Calculated properties

monoclinic Sc2In2BN5 (Cm) was studied in MS2, where its CBM effective mass equals 0.25 m_e. Within LAK, orthorhombic NaIO2Br2 (Cmcm) (remark: doubtful) is found to have a CBM effective mass of 0.56 m_e. Within r2SCAN meta-GGA, tetragonal CdGaAlSe4 (I-4) is found to have a CBM effective mass of 0.19 m_e. cubic Ti5SiN8 (F-43m) (+2% (001) biaxial strain, out-of-plane dimension fixed) was studied in mBJ, where its CBM effective mass equals 0.45 m_e.